DFT-PBEsol run on trigonal MgZnO2 (No. 156), neutral magnesium vacancy (site 1 of 3), cell size N_atoms = 36 (remark: doubtful: the moment doesn't fit the electron count, so bands are partly filled on this k-mesh) finished: net spin moment of the cell = 1.837 μB, largest spin moment on one atom = 0.328 μB